DFT results

C15 TiCo2 (space group Fd-3m), Nb substituting for Ti, 1 in 8 by optB88-vdW => density of states N(E) averaged over approximately EF ± 0.4 eV 1.436 states/eV per atom
InAg5Au4, slab model of the (100) surface, ≈7-Å-thick layer with the outermost Ag substituted by Li, indices in the ordered crystal's lattice basis by vdW-DF-C09 (remark: doubtful) => density of states N(E) averaged over approximately EF ± 0.2 eV 0.236 states/eV per atom
MoTiN2 (space group No. 194) by AM05 => density of states N(E) averaged over approximately EF ± 0.4 eV 0.421 states/eV per atom
NbGeAs(1 0 0) (space group No. 129), t_film = 10.7 Å by DFT-r2SCAN => density of states N(E) averaged over approximately EF ± 0.2 eV 0.508 states/eV per atom